Computed values

Q: What does r2SCAN meta-GGA give for InLu2Li (Fm-3m)?
A: The ρ is 8.18 g/cm^3, the energy relative to competing phases is 26 meV per atom, the cohesive energy of the solid is 3.45 eV atom⁻¹ and the D(E_F) is 0.62 per eV per atom.

Q: What does HSE06 hybrid DFT give for TlLiPo (R-3m)?
A: The calculated band-gap energy is 1.10 eV.

Q: What does r2SCAN+rVV10 give for CuGa2I7 (P1)?
A: The ρ is 4.90 g/cm^3, the energy relative to competing phases is 5 meV per atom and the cohesive energy of the solid is 2.52 eV atom⁻¹.

Task: estimate the r2SCAN+U+rVV10 result for VNbK2Cl6 (C2/m).
Answer: enthalpy of formation -1.75 eV atom⁻¹

Task: estimate the r2SCAN meta-GGA result for Cu2B2O5 (P-1).
Answer: ρ 4.14 g/cm^3, energy relative to competing phases 92 meV per atom and cohesive energy of the solid 5.52 eV atom⁻¹

Task: estimate the r2SCAN+U result for Pa2CoO6 (Pbcn).
Answer: enthalpy of formation -3.38 eV atom⁻¹

Task: estimate the PBEsol+DMFT at 600 K with a fixed double counting, paramagnetic result for RuFeO4 (I41md) (double counting: fixed, kelvin: 600).
Answer: DMFT-calculated electronic gap of the paramagnet 0.0 eV, largest persistent on-site moment along one axis in the paramagnetic DMFT solution 3.6 Bohr magnetons and maximum root-mean-square z component of the instantaneous local moment in DMFT 3.73 Bohr magnetons

Q: What does r2SCAN meta-GGA give for TiIn2OBr4 (P4mm)?
A: The net magnetization is 0.00 μ_B/atom.